| Crystal | Space group | Case | Theory | Remark | Result |
|---|---|---|---|---|---|
| CsK3Cl4 | Cmmm | +1.5% biaxial strain in the (010) plane | DFT-PBEsol | - | V/N 34 Å3/atom |
| tetragonal CdNa2O2 | I4/mmm | - | DFT-PBEsol | without LO-TO splitting | top zone-centre optical mode 625 cm^-1 |
| paramontroseite vanadium(IV) oxide | - | (001) plane strained biaxially by +2%, remaining dimensions unchanged | HISS | - | largest atomic spin magnetic moment 0.888 Bohr magnetons; strain energy per atom 11.80 meV/atom; ⟨σ∥⟩ (tension positive) 8.890 GPa |
| La2AuZnSi2 | P-6m2 | - | DFT-r2SCAN | - | ΔHf -0.8 eV/atom |
| SrYPt2Zn2 | P-3m1 | - | DFT-r2SCAN | - | ΔHf -0.9 eV/atom |
| rhombohedral SnZnNa2Cl6 | R3 | - | DFT-HSE06 | - | ΔHf -1.4 eV/atom |
| Ca2MgPd2 | C2/m | - | DFT-r2SCAN | - | calculated band-gap energy 0.0 eV |
| monoclinic Ag2BaSiS2Te2 | C2 | - | DFT-PBEsol | - | harmonic mean of the directional hole effective masses 0.409 m_0 |
| Cu3Te2 | R32 | - | DFT-PBEsol | - | ΔHf 0.0 eV/atom |
| rhombohedral Al4BP5 | R3m | - | DFT-PBEsol | without LO-TO splitting | top zone-centre optical mode 704 cm^-1 |
| 1T-vanadium(IV) selenide | - | uniaxial strain ε = +2% along [0001] | r²SCAN+D3(BJ) | - | lowest Γ-point phonon frequency excluding acoustic modes (imaginary reported as negative) 123.3 cm^-1 |
| hexagonal HfN (hafnium(III) nitride) | P6_3/mmc | - | DFT-r2SCAN | doubtful: two programs disagree under PBEsol | mean nearest-neighbour distance 2.259 Å; c-axis lattice parameter 5.415 Å |